compound	case	functional	remark	total-energy change from separated reactants to separated products [eV]
Ga DB backed by three N atoms near the interface of Si3N4 with the polar faces of Al0.25Ga0.75N	0.6 Å into the Al0.25Ga0.75N from interface 1, the metal face, (0001), of Al0.25Ga0.75N against Si3N4, total charge 0, reaction: Ga• + HF → Ga-F + H	r²SCAN	one path at one site in one model; a carrier stays in the bands, so the reacting atoms have another charge; not checked against measurements	-0.34